Computed values

compound; space group; method; enthalpy of formation [eV per atom]; experiment
D019 Cd3Mg; -; r²SCAN; -0.1; formation enthalpy = -20.8 kJ/mol for Cd3Mg (298 K)
Sr7LaFe8O24; Pm-3m; r²SCAN+U; -2.3; -
V6O11; Cmcm; r²SCAN+U; -2.4; V6O11 (P-1): formation enthalpy = -4096.8 kJ/mol, or -2.4977 eV/atom (298 K)
PdCuAuIn; F-43m; r²SCAN; -0.3; -
Ce2Rh3Sn5; Cmc21; r²SCAN; -0.8; -
Sn4SrSe5; Immm; r²SCAN+rVV10; -0.8; -
Au4Y3Ge2; C2/m; r²SCAN; -0.9; -
Au5Pd5Fe2; C2/m; r²SCAN; -0.1; -
HgPbTl2Br4; C2/m; r²SCAN+rVV10; -0.8; -
KAgHfTe3; P21/m; r²SCAN+rVV10; -0.9; -
Sn2Ga3NiY3; P-62m; r²SCAN; -0.7; -
LiFeV(PO4)2F2; P1; r²SCAN+U; -2.5; -